Zn in place of Ga at the interface of ZrB2(0001) on GaN(0001) (2.85×10¹⁴ per cm²) was studied in r2SCAN meta-GGA (remark: a lone dopant may differ; an idealized interface; this method failed its lab check on Si and Ge), where its dopant energy on the Ga sublattice deep inside GaN, relative to the primary interface site equals 1.00 eV, its impurity energy on the gallium sublattice in the fifth atomic plane of GaN, referenced to the principal interfacial site equals 0.68 eV, its ΔE vs. main interface site (Ga site, 3rd atomic layer of GaN) equals 0.25 eV and its energy of the Ga-site substitutional defect in the first atomic layer on the GaN side, relative to the primary interface site equals 0.00 eV. Within r2SCAN meta-GGA, interfacial indium impurity on silicon lattice sites, ZrSi(001) on Si(111) (areal density 1.95 × 10¹⁴ cm⁻²) (remark: the contact is strongly strained; an idealized interface; this method failed its lab check) is found to have an E(Si site, interior of Si) − E(main interface site) of 0.92 eV, a relative energy ΔE (Si site, Si atomic layer 6, main interface site = 0) of 0.87 eV, a ΔE (substituting for Si in Si atomic layer 3, relative to the main interface site) of 0.58 eV, a relative energy (Si site in the 2nd Si atomic layer vs. main interface site) of 0.00 eV, a relative energy when substituting for Si in the first Si atomic layer (main interface site = 0) of 0.20 eV and a dopant energy on the Si sublattice deep inside ZrSi, relative to the primary interface site of 1.47 eV. Within r2SCAN meta-GGA, Sb in place of Ge or Si at the interface of Si on Si0.75Ge0.25(001) (1.66×10¹⁴ per cm²) (remark: the alloy is an ordered stand-in) is found to have an energy of the Si-site substitutional defect in the first atomic layer on the Si0.75Ge0.25 side, relative to the primary interface site of 0.03 eV, a relative energy (Si site in the 2nd Si atomic layer vs. main interface site) of 0.01 eV and an E(Si site, interior of Si) − E(main interface site) of 0.01 eV. Tl substituting for Ge or Si at the Si0.75Ge0.25/Si(110) heterointerface (areal density 1.19 × 10¹⁴ cm⁻²) was studied in r2SCAN meta-GGA (remark: the alloy is an ordered stand-in), where its E(Si site, interior of Si) − E(main interface site) equals 0.09 eV, its energy change on moving the impurity from the main interface site to a lattice site in the fifth silicon atomic layer equals 0.09 eV, its ΔE (substituting for Si in Si atomic layer 3, relative to the main interface site) equals 0.06 eV, its relative energy when substituting for Si in the first Si atomic layer (main interface site = 0) equals 0.03 eV, its energy of the Si-site substitutional defect in the first atomic layer on the Si0.75Ge0.25 side, relative to the primary interface site equals 0.00 eV and its energy for Si-site substitution in the second Si0.75Ge0.25 atomic layer with respect to the main interfacial site equals 0.00 eV. interfacial aluminum impurity on germanium lattice sites, NiGe(010) on Ge(001) (areal density 1.55 × 10¹⁴ cm⁻²) was studied in r2SCAN meta-GGA (remark: a lone dopant may differ; an idealized interface; this method failed its lab check), where its E(Ge site, interior of Ge) − E(main interface site) equals 1.04 eV, its ΔE (substituting for Ge in Ge atomic layer 7, with respect to the main interfacial site) equals 1.01 eV, its ΔE (substituting for Ge in Ge atomic layer 3, relative to the main interface site) equals 0.84 eV, its relative energy when substituting for Ge in the first Ge atomic layer (main interface site = 0) equals 0.38 eV, its energy for Ge-site substitution in the second NiGe atomic layer with respect to the main interfacial site equals 0.11 eV and its ΔE vs. main interface site (Ge site, 3rd atomic layer of NiGe) equals 0.00 eV. Within r2SCAN meta-GGA, Sn substituting for Al or Ga at the AlAs/GaAs(001) interface (areal density 1.56 × 10¹⁴ cm⁻²) is found to have a dopant energy on the Ga sublattice deep inside GaAs, relative to the primary interface site of 0.04 eV, an energy on the Ga site in the eighth atomic layer of GaAs relative to the main interface site of 0.05 eV, a site energy w.r.t. the main interface site (substituting for Ga, 4th GaAs atomic layer) of 0.08 eV, an energy for Ga-site substitution in the second GaAs atomic layer with respect to the main interfacial site of 0.04 eV, an energy of the Al-site substitutional defect in the first atomic layer on the AlAs side, relative to the primary interface site of 0.00 eV and a dopant energy on the Al sublattice deep inside AlAs, relative to the primary interface site of -0.02 eV. Ge in place of Si at the interface of CoSi2(111) on Si(111), type B (1.95×10¹⁴ per cm²) was studied in HSE06 hybrid DFT (remark: the contact is strongly strained; an idealized interface; the same calculation in r2SCAN failed its lab check), where its E(Si site, interior of Si) − E(main interface site) equals 0.05 eV, its ΔE (substituting for Si in Si atomic layer 3, relative to the main interface site) equals 0.05 eV, its relative energy (Si site in the 2nd Si atomic layer vs. main interface site) equals 0.00 eV and its dopant energy on the Si sublattice deep inside CoSi2, relative to the primary interface site equals 0.61 eV. H interstitial at the Sc3Si5(11-20)/Si(001) interface (areal density 1.12 × 10¹⁴ cm⁻²) was studied in r2SCAN meta-GGA (remark: an idealized interface; this method failed its lab check), where its interstitial site energy in the bulk-like region of Si, referenced to the main interfacial site equals 1.64 eV, its ΔE (main interface site → interfacial interstitial site) equals 0.00 eV, its relative total energy with the impurity replacing an interfacial Si atom, main interface site as zero equals 0.17 eV and its interstitial site energy in the bulk-like region of Sc3Si5, referenced to the main interfacial site equals 0.08 eV. Within r2SCAN meta-GGA, Ga substituting for Si at the Si(001)/SiO2 interface (dimer-containing model) (areal density 1.69 × 10¹⁴ cm⁻²) (remark: a nearly equal site gives another shift; energies inside the insulator are largely the cost of charging the slab; an idealized interface; this method failed its lab check) is found to have an interstitial site energy in the bulk-like region of SiO2, referenced to the main interfacial site of 1.85 eV. CoSi2(001)/Si(001) interface with 1/2 ML of Co and N substituted for Si (areal density 1.69 × 10¹⁴ cm⁻²) was studied in HSE06 hybrid DFT (remark: another sort of site lies lower; the contact is strongly strained; a lone dopant may differ; an idealized interface; the same calculation in r2SCAN failed its lab check), where its E(Si site, interior of Si) − E(main interface site) equals 1.09 eV, its ΔE (substituting for Si in Si atomic layer 3, relative to the main interface site) equals 0.20 eV, its relative energy (Si site in the 2nd Si atomic layer vs. main interface site) equals 0.00 eV, its ΔE (main interface site → interfacial interstitial site) equals -1.05 eV and its dopant energy on the Si sublattice deep inside CoSi2, relative to the primary interface site equals 3.12 eV. Within HSE06 hybrid DFT, substitutional S on Ge or Si sites at the Ge/Si0.25Ge0.75(001) interface (areal density 1.59 × 10¹⁴ cm⁻²) (remark: the alloy is an ordered stand-in) is found to have a dopant energy on the Ge sublattice deep inside Si0.25Ge0.75, relative to the primary interface site of 0.02 eV, a ΔE (main interface site → interfacial interstitial site) of -0.20 eV, a ΔE vs. main interface site (Ge site, 3rd atomic layer of Si0.25Ge0.75) of 0.02 eV, an energy for Ge-site substitution in the second Si0.25Ge0.75 atomic layer with respect to the main interfacial site of 0.00 eV and an E(Ge site, interior of Ge) − E(main interface site) of 0.17 eV. Bi replacing P at the interface between In0.5Al0.5P and the In0.5Ga0.5P(001) substrate (areal density 1.55 × 10¹⁴ cm⁻²) was studied in HSE06 hybrid DFT, where its dopant energy on the P sublattice deep inside In0.5Ga0.5P, relative to the primary interface site equals 0.00 eV, its ΔE vs. main interface site (P site, 3rd atomic layer of In0.5Ga0.5P) equals 0.00 eV, its energy of the P-site substitutional defect in the first atomic layer on the In0.5Ga0.5P side, relative to the primary interface site equals 0.10 eV and its dopant energy on the P sublattice deep inside In0.5Al0.5P, relative to the primary interface site equals 0.19 eV. interfacial carbon impurity on silicon lattice sites, TiSi(001) on Si(111) (areal density 1.95 × 10¹⁴ cm⁻²) was studied in r2SCAN meta-GGA (remark: another sort of site lies lower; the contact is strongly strained; a lone dopant may differ; an idealized interface; this method failed its lab check), where its dopant energy on the Si sublattice deep inside TiSi, relative to the primary interface site equals 1.76 eV and its interstitial site energy in the bulk-like region of TiSi, referenced to the main interfacial site equals 0.41 eV. Within r2SCAN meta-GGA, Bi in place of As at the interface of In0.5Al0.5As on In0.5Ga0.5As(001) (1.44×10¹⁴ per cm²) is found to have a dopant energy on the As sublattice deep inside In0.5Ga0.5As, relative to the primary interface site of -0.01 eV, an energy at the As site in the seventh atomic layer of In0.5Ga0.5As relative to the main interface site of -0.01 eV, a ΔE vs. main interface site (As site, 3rd atomic layer of In0.5Ga0.5As) of 0.00 eV, an energy of the As-site substitutional defect in the first atomic layer on the In0.5Ga0.5As side, relative to the primary interface site of 0.09 eV, an energy for As-site substitution in the second In0.5Al0.5As atomic layer with respect to the main interfacial site of 0.18 eV and a dopant energy on the As sublattice deep inside In0.5Al0.5As, relative to the primary interface site of 0.18 eV. Ni in place of Mo at the interface of MoSi2(110) on Si(001) (1.12×10¹⁴ per cm²) was studied in r2SCAN meta-GGA (remark: another sort of site lies lower; an idealized interface; this method failed its lab check), where its interstitial site energy in the bulk-like region of Si, referenced to the main interfacial site equals 0.93 eV, its ΔE (main interface site → interfacial interstitial site) equals -0.75 eV, its energy for Mo-site substitution in the second MoSi2 atomic layer with respect to the main interfacial site equals 0.00 eV and its dopant energy on the Mo sublattice deep inside MoSi2, relative to the primary interface site equals 1.21 eV. interfacial bismuth impurity on silicon lattice sites, NiSi(101) on Si(111) (areal density 1.95 × 10¹⁴ cm⁻²) was studied in r2SCAN meta-GGA (remark: an idealized interface; this method failed its lab check), where its E(Si site, interior of Si) − E(main interface site) equals 1.02 eV, its relative energy ΔE (Si site, Si atomic layer 6, main interface site = 0) equals 0.94 eV, its ΔE (substituting for Si in Si atomic layer 3, relative to the main interface site) equals 0.73 eV, its relative energy when substituting for Si in the first Si atomic layer (main interface site = 0) equals 0.28 eV, its energy of the Si-site substitutional defect in the first atomic layer on the NiSi side, relative to the primary interface site equals 0.00 eV and its dopant energy on the Si sublattice deep inside NiSi, relative to the primary interface site equals 1.85 eV. P in place of Si at the interface of IrSi(001) on Si(111) (1.3×10¹⁴ per cm²) was studied in r2SCAN meta-GGA (remark: the contact is strongly strained; an idealized interface; this method failed its lab check), where its E(Si site, interior of Si) − E(main interface site) equals 0.66 eV, its relative energy ΔE (Si site, Si atomic layer 6, main interface site = 0) equals 0.55 eV, its ΔE (substituting for Si in Si atomic layer 3, relative to the main interface site) equals 0.32 eV, its relative energy (Si site in the 2nd Si atomic layer vs. main interface site) equals 0.11 eV, its relative energy when substituting for Si in the first Si atomic layer (main interface site = 0) equals 0.00 eV and its energy of the Si-site substitutional defect in the first atomic layer on the IrSi side, relative to the primary interface site equals 0.12 eV. Within r2SCAN meta-GGA, Se substituting for As or P at the In0.5Al0.5As/InP(001) interface (areal density 1.43 × 10¹⁴ cm⁻²) is found to have a dopant energy on the P sublattice deep inside InP, relative to the primary interface site of 0.00 eV, a ΔE (replacing P in InP atomic layer 6, with respect to the main interface site) of 0.00 eV, a site energy w.r.t. the main interface site (substituting for P, 4th InP atomic layer) of 0.00 eV, an energy for P-site substitution in the second InP atomic layer with respect to the main interfacial site of 0.00 eV, an energy of the As-site substitutional defect in the first atomic layer on the In0.5Al0.5As side, relative to the primary interface site of 0.05 eV and a dopant energy on the As sublattice deep inside In0.5Al0.5As, relative to the primary interface site of 0.11 eV. O as an interstitial at the interface of ScSi(010) on Si(001) (1.69×10¹⁴ per cm²) was studied in r2SCAN meta-GGA (remark: an idealized interface; this method failed its lab check), where its interstitial site energy in the bulk-like region of Si, referenced to the main interfacial site equals 1.24 eV, its ΔE (main interface site → interfacial interstitial site) equals 0.00 eV and its interstitial site energy in the bulk-like region of ScSi, referenced to the main interfacial site equals 0.05 eV. interfacial sulfur impurity on silicon lattice sites, TiSi(101) on Si(001) (areal density 1.69 × 10¹⁴ cm⁻²) was studied in r2SCAN meta-GGA (remark: a nearly equal site gives another shift; a lone dopant may differ; an idealized interface; this method failed its lab check), where its E(Si site, interior of Si) − E(main interface site) equals 1.92 eV, its ΔE (substituting for Si in Si atomic layer 7, with respect to the main interfacial site) equals 1.87 eV, its ΔE (substituting for Si in Si atomic layer 3, relative to the main interface site) equals 1.07 eV, its relative energy when substituting for Si in the first Si atomic layer (main interface site = 0) equals 0.61 eV, its energy of the Si-site substitutional defect in the first atomic layer on the TiSi side, relative to the primary interface site equals 0.04 eV and its energy for Si-site substitution in the second TiSi atomic layer with respect to the main interfacial site equals 0.00 eV. phosphorus replacing silicon at the interface between NiSi2(001) and Si(001) (areal density 1.69 × 10¹⁴ cm⁻²) was studied in r2SCAN meta-GGA (remark: an idealized interface; this method failed its lab check), where its E(Si site, interior of Si) − E(main interface site) equals 0.30 eV, its ΔE (substituting for Si in Si atomic layer 7, with respect to the main interfacial site) equals 0.25 eV, its ΔE (substituting for Si in Si atomic layer 3, relative to the main interface site) equals 0.00 eV, its relative energy (Si site in the 2nd Si atomic layer vs. main interface site) equals 0.12 eV, its relative energy when substituting for Si in the first Si atomic layer (main interface site = 0) equals 0.12 eV and its energy for Si-site substitution in the second NiSi2 atomic layer with respect to the main interfacial site equals 0.25 eV. Ga_Ge or Ga_Si at the interface between Si and the Si0.75Ge0.25(001) substrate (areal density 1.66 × 10¹⁴ cm⁻²) was studied in HSE06 hybrid DFT (remark: the alloy is an ordered stand-in), where its dopant energy on the Si sublattice deep inside Si0.75Ge0.25, relative to the primary interface site equals -0.01 eV, its ΔE vs. main interface site (Si site, 3rd atomic layer of Si0.75Ge0.25) equals 0.00 eV, its energy for Si-site substitution in the second Si0.75Ge0.25 atomic layer with respect to the main interfacial site equals 0.01 eV and its E(Si site, interior of Si) − E(main interface site) equals 0.15 eV. Within r2SCAN meta-GGA, Cl as an interstitial at the interface of ScSi(010) on Si(001) (1.69×10¹⁴ per cm²) (remark: another sort of site lies lower; a lone dopant may differ; an idealized interface; this method failed its lab check) is found to have an interstitial site energy in the bulk-like region of Si, referenced to the main interfacial site of 1.79 eV, a ΔE (main interface site → interfacial interstitial site) of 0.00 eV, an interstitial site energy in the bulk-like region of ScSi, referenced to the main interfacial site of 0.12 eV and a dopant energy on the Si sublattice deep inside ScSi, relative to the primary interface site of -0.87 eV. O interstitial at the TiSi(111)/Si(001) interface (areal density 1.12 × 10¹⁴ cm⁻²) was studied in r2SCAN meta-GGA (remark: another sort of site lies lower; an idealized interface; this method failed its lab check), where its interstitial site energy in the bulk-like region of Si, referenced to the main interfacial site equals 0.79 eV, its ΔE (main interface site → interfacial interstitial site) equals 0.00 eV, its relative total energy with the impurity replacing an interfacial Si atom, main interface site as zero equals -0.37 eV, its dopant energy on the Si sublattice deep inside TiSi, relative to the primary interface site equals 1.68 eV and its interstitial site energy in the bulk-like region of TiSi, referenced to the main interfacial site equals 1.99 eV. Sb in place of Si at the interface of Sc3Si5(11-20) on Si(001) (1.12×10¹⁴ per cm²) was studied in r2SCAN meta-GGA (remark: an idealized interface; this method failed its lab check), where its E(Si site, interior of Si) − E(main interface site) equals 1.38 eV, its ΔE (substituting for Si in Si atomic layer 7, with respect to the main interfacial site) equals 1.33 eV, its ΔE (substituting for Si in Si atomic layer 3, relative to the main interface site) equals 1.14 eV, its relative energy when substituting for Si in the first Si atomic layer (main interface site = 0) equals 0.00 eV, its energy of the Si-site substitutional defect in the first atomic layer on the Sc3Si5 side, relative to the primary interface site equals 0.16 eV and its ΔE vs. main interface site (Si site, 3rd atomic layer of Sc3Si5) equals 0.19 eV. Within r2SCAN meta-GGA, O as an interstitial at the interface of C49-TiSi2(010) on Si0.5Ge0.5(001) (1.62×10¹⁴ per cm²) (remark: another sort of site lies lower; an idealized interface; this method failed its lab check) is found to have an interstitial site energy in the bulk-like region of Si0.5Ge0.5, referenced to the main interfacial site of 0.45 eV, a ΔE (main interface site → interfacial interstitial site) of 0.00 eV, a segregation-profile energy at the Si site in the bulk-like region of C49-TiSi2, zero at the main interface site of 2.36 eV and a ΔE for the interstitial in bulk C49-TiSi2 vs. the main interface site of 2.76 eV. Within HSE06 hybrid DFT, H interstitial at the TiSi(111)/Si(001) interface (areal density 1.12 × 10¹⁴ cm⁻²) (remark: an idealized interface; the same calculation in r2SCAN failed its lab check) is found to have an interstitial site energy in the bulk-like region of Si, referenced to the main interfacial site of 2.11 eV, a ΔE (main interface site → interfacial interstitial site) of 0.00 eV and an interstitial site energy in the bulk-like region of TiSi, referenced to the main interfacial site of 0.53 eV. gallium replacing germanium at the interface between NiGe(001) and Ge(001) (areal density 1.03 × 10¹⁴ cm⁻²) was studied in HSE06 hybrid DFT (remark: the contact is strongly strained; an idealized interface; the same calculation in r2SCAN failed its lab check), where its E(Ge site, interior of Ge) − E(main interface site) equals 0.77 eV, its ΔE (substituting for Ge in Ge atomic layer 3, relative to the main interface site) equals 0.41 eV, its energy for Ge-site substitution in the second NiGe atomic layer with respect to the main interfacial site equals 0.00 eV, its ΔE vs. main interface site (Ge site, 3rd atomic layer of NiGe) equals 0.22 eV and its dopant energy on the Ge sublattice deep inside NiGe, relative to the primary interface site equals 0.29 eV. Within HSE06 hybrid DFT, zirconium substitution for nickel at the NiSi(100)/Si(111) interface (areal density 1.3 × 10¹⁴ cm⁻²) (remark: another sort of site lies lower; the contact is strongly strained; an idealized interface; the same calculation in r2SCAN failed its lab check) is found to have an energy for Si-site substitution in the second NiSi atomic layer with respect to the main interfacial site of -0.44 eV, a site energy w.r.t. the main interface site (substituting for Ni, 4th NiSi atomic layer) of 0.00 eV and a dopant energy on the Ni sublattice deep inside NiSi, relative to the primary interface site of 1.27 eV. Within HSE06 hybrid DFT, oxygen interstitial at the NiGe(001)/Ge(001) interface (areal density 1.03 × 10¹⁴ cm⁻²) (remark: another sort of site lies lower; the contact is strongly strained; an idealized interface; the same calculation in r2SCAN failed its lab check) is found to have an interstitial site energy in the bulk-like region of Ge, referenced to the main interfacial site of 1.01 eV, a ΔE (main interface site → interfacial interstitial site) of 0.00 eV and an interstitial site energy in the bulk-like region of NiGe, referenced to the main interfacial site of 2.50 eV. an interstitial chlorine impurity at the film-substrate interface of GaAs on Ge(110) (areal density 1.46 × 10¹⁴ cm⁻²) was studied in r2SCAN meta-GGA, where its interstitial site energy in the bulk-like region of Ge, referenced to the main interfacial site equals 0.39 eV, its E(Ge site, interior of Ge) − E(main interface site) equals 0.51 eV, its relative energy when substituting for Ge in the first Ge atomic layer (main interface site = 0) equals 0.04 eV and its ΔE (main interface site → interfacial interstitial site) equals 0.00 eV. Within r2SCAN meta-GGA, N substituting for Ge or Si at the Si0.5Ge0.5/Si(110) heterointerface (areal density 1.19 × 10¹⁴ cm⁻²) (remark: another sort of site lies lower; the alloy is an ordered stand-in) is found to have an energy of the Si-site substitutional defect in the first atomic layer on the Si0.5Ge0.5 side, relative to the primary interface site of 0.06 eV, a dopant energy on the Ge sublattice deep inside Si0.5Ge0.5, relative to the primary interface site of 0.02 eV and a dopant energy on the Si sublattice deep inside Si0.5Ge0.5, relative to the primary interface site of 0.08 eV.